Calculated properties

N on O's site in amorphous In-Ga oxide (In:Ga = 1:5), at an O site originally bonded to Ga at 1.84 Å, Ga at 1.85 Å, Ga at 2.14 Å by HISS (remark: a learned potential made the glass; not checked against measurements, and a related check on crystals missed; one site in one model) → transition level ε(1-/1+) measured down from the CBM 1.29 eV, transition level ε(1-/1+) measured from the VBM 2.92 eV
H_O (one H on an O site) in amorphous In-Hf-Zn oxide with In:Hf:Zn = 3:1:2, mean over sites by HISS (remark: a learned potential made the glass; not checked against measurements; some of its traps are shallow in r2SCAN, and may ionise in a larger cell; at some sites another trap is over 1 eV lower) → transition level ε(1-/1+) measured down from the CBM -0.15 eV, EC − ε(+1/-1) after any downhill hop in each charge state -0.26 eV
amorphous indium zinc oxide (In:Zn = 5:1 in atomic ratio) with interstitial oxygen, at a site where it rests at charge 0 as a peroxide ion, with O bonded to In at 2.12 Å, In at 2.19 Å, and O bonded to In at 2.18 Å, In at 2.42 Å by DD-PBE0 (remark: a learned potential made the glass; not checked against measurements, and a related check on crystals missed; a single hole may be bound too weakly; one site in one model) → transition level ε(2-/1-) measured down from the CBM 1.19 eV, transition level ε(2-/1-) measured from the VBM 1.42 eV
V_O defect in amorphous Ga-Zn oxide, Ga/Zn = 1/1, mean over 13 sites with 2 Ga + 1 Zn around the O site by HSE06 (remark: a learned potential made the glass; not checked against measurements; the RPA puts such levels lower in energy) → transition level ε(0/2+) measured down from the CBM 0.34 eV
substitutional Hf on the N site (Hf_N) in freestanding monolayer h-BN by r²SCAN+rVV10 + SOC (remark: the same atoms are lower as another defect; the conduction band edge is a weakly bound state; such values missed their lab check) → transition level ε(0/1+) measured down from the CBM 4.32 eV, transition level ε(1-/0) measured down from the CBM 1.75 eV
ScAl7N8 (Cm), Sn on Al's site, an ordered alloy, on the 2a site with 4 N neighbours at a mean 1.91 Å by HSE06 (remark: a charge may not be stable; the host's gap may be too narrow; this method missed its lab check) → transition level ε(2-/1-) measured down from the CBM 0.15 eV
interstitial H in non-crystalline SnO2, mean over samples by r2SCAN (remark: a learned potential made the glass; not checked against measurements; the RPA puts such levels lower in energy; some of its traps are shallow in r2SCAN, and may ionise in a larger cell) → depth of the thermodynamic transition level ε(+1/-1) below the CBM, using the most stable site for each charge -0.77 eV
an interstitial O2 molecule in amorphous InGaZnO4 of low density (4.75 g/cm³), at a site beside a void where it rests at charge 0 as a triplet O2 molecule, with O bonded to Zn at 2.42 Å, and O bonded to no metal by DD-PBE0 (remark: a learned potential made the glass; not checked against measurements, and a related check on crystals missed; one site in one model) → transition level ε(2-/0) measured down from the CBM 0.94 eV, transition level ε(1-/0) measured down from the CBM 1.06 eV, transition level ε(2-/1-) measured down from the CBM 0.82 eV
amorphous gallium zinc oxide (5:1 Ga:Zn) with one O replaced by F, at an O site originally bonded to Ga at 1.84 Å, Ga at 1.88 Å, Ga at 1.90 Å by HSE06 (relaxed in HSE06) (remark: a learned potential made the glass; not checked against measurements; one site in one model; includes a lasting rearrangement of the glass) → transition level ε(1-/1+) measured down from the CBM -0.02 eV
amorphous tin zinc oxide (Sn:Zn = 1:1 in atomic ratio) with interstitial hydrogen, 155-atom sample no. 6 by r2SCAN (remark: a learned potential made the glass; not checked against measurements; the RPA puts such levels lower in energy) → charge transition level ε(+1/-1) below the CBM using the lowest-energy site of each charge state (-1 state restricted to the hydride) -1.27 eV
interstitial H in amorphous In-Ga-Sn-Zn oxide (In:Ga:Sn:Zn = 2:1:1:2), mean over samples by HISS (remark: a learned potential made the glass; not checked against measurements; some of its traps are shallow in r2SCAN, and may ionise in a larger cell) → depth of the thermodynamic transition level ε(+1/-1) below the CBM, using the most stable site for each charge -0.37 eV
amorphous gallium zinc oxide (2:1 Ga:Zn) with one O replaced by F, mean over sites by HSE06 (remark: a learned potential made the glass; not checked against measurements) → transition level ε(1-/1+) measured down from the CBM -0.26 eV